{"formula": "K2Sc12Ge3S12", "sg": "C2/m, no. 12", "xc": "DFT-r2SCAN", "bulk modulus K [GPa]": 61}